When orthorhombic SnTi$_{3}$ is calculated with PW91 (remark: doubtful: it includes the strain energy of another functional's geometry), the ΔE$_{f}$ is -0.28 eV atom⁻¹.